crystal; symmetry; case; method; remark; result
MnSnGe; #107; -; SCAN+rVV10; -; "DOS within ~0.2 eV of EF 0.495 states/eV per atom; mean magnitude of the group velocity on the Fermi surface 6.863 10⁵ m/s; spin polarisation of the electronic states near the Fermi level -8.48 %; maximum spin magnetic moment on a single atom 3.331 μB"
TiNbN; P4/nmm; -; mBEEF; -; DOS within ~0.2 eV of EF 0.425 states/eV per atom
Ni4AuSn; #12; -; r²SCAN; doubtful: the average over energy may be far from the value at the Fermi level itself, and can even change the other way; DOS within ~0.2 eV of EF 0.881 states/eV per atom
CuCN2; #166; -3% uniaxial strain along [0001]; r²SCAN; -; "DOS within ~0.2 eV of EF 0.464 states/eV per atom; mean magnitude of the group velocity on the Fermi surface 4.071 10⁵ m/s; strain energy Es 8.645 meV atom⁻¹; longitudinal stress in uniaxial tension (+) or compression (−) -8.909 GPa"
NiAg3O6; #65; -; GGA-PBEsol; -; DOS within ~0.2 eV of EF 0.745 states/eV per atom
HfZr4N5; #139; +1.2% biaxial strain in the (001) plane; GGA-PBEsol; -; "DOS within ~0.2 eV of EF 0.332 states/eV per atom; strain energy Es 6.282 meV atom⁻¹; mean biaxial stress (tension positive) 7.107 GPa"
Hg2SiGe2; Cm; -; GGA-PBEsol; -; DOS within ~0.2 eV of EF 0.247 states/eV per atom
MnPdNiGa; #119; +1% biaxial strain in the (001) plane; SCAN; -; "DOS within ~0.2 eV of EF 0.376 states/eV per atom; mean magnitude of the group velocity on the Fermi surface 6.295 10⁵ m/s; spin polarisation of the electronic states near the Fermi level 3.19 %; maximum spin magnetic moment on a single atom 3.825 μB"
YBi; #221; on the lattice of ScBi; SCAN; -; DOS within ~0.2 eV of EF 0.996 states/eV per atom
9R Li; -; -; HSE06; -; "DOS within ~0.2 eV of EF 0.402 states/eV per atom; mean magnitude of the group velocity on the Fermi surface 9.390 10⁵ m/s; energy relative to bcc -5.96 meV atom⁻¹"
Ti2Pt3Rh3; #166; on the lattice of Ti2Zn3Rh3; LDA; -; DOS within ~0.2 eV of EF 0.567 states/eV per atom
ZrTiGe; P-62m; at 15 GPa; GGA-PBEsol; -; DOS within ~0.2 eV of EF 0.633 states/eV per atom
Au2Cu3NiBi2; #38; -; r²SCAN+rVV10; -; DOS within ~0.2 eV of EF 0.393 states/eV per atom
Ti2Cu3; #139; +0.75% shear strain between [001] and [100]; GGA-PBEsol; -; "DOS within ~0.2 eV of EF 0.918 states/eV per atom; spin polarisation of the electronic states near the Fermi level -3.77 %; maximum spin magnetic moment on a single atom 0.262 μB; strain energy Es 0.183 meV atom⁻¹; τ_shear 0.578 GPa"
HfPdNiGa; #216; on the lattice of TiPdNiGa; rSCAN; -; "DOS within ~0.2 eV of EF 0.575 states/eV per atom; mean magnitude of the group velocity on the Fermi surface 4.142 10⁵ m/s; maximum spin magnetic moment on a single atom 0.000 μB"
Sc3Mn2PtGe3; #38; spins ferromagnetic; r²SCAN+rVV10; -; "DOS within ~0.2 eV of EF 0.475 states/eV per atom; spin polarisation of the electronic states near the Fermi level 3.76 %; maximum spin magnetic moment on a single atom 3.716 μB"